Within HISS, oxygen in place of carbon close to where SiO2 meets the polar surfaces of the 4H polytype of SiC (SiO2 on silicon-face (0001) 4H-SiC, site in the SiC 0.5 Å away from interface 1, with 4 nearest-neighbour Si) (remark: one site in one model; shallow levels aren't counted; its depth differs with its charge) is found to have a trap charge state in equilibrium with E_F at E_v of 4H-SiC of 2 e and a stable charge state for E_F at the 4H-SiC conduction band minimum of 0.00 e.